{"formula": "wurtzite-structure GaN", "case": "stress-free", "xc": "DFT (r2SCAN)", "remark": "not checked against measurements", "longitudinal wave velocity along the c axis at constant electric displacement [km/s]": 8.14}
{"formula": "wurtzite GaN alloyed with Ca and Hf at 16.7% and 16.7% of the cation sites, respectively", "case": "stress-free, one quasi-random Ga32Ca8Hf8N48 cell", "xc": "DFT (LDA)", "remark": "not checked against measurements", "longitudinal wave velocity along the c axis at constant electric displacement [km/s]": 6.10}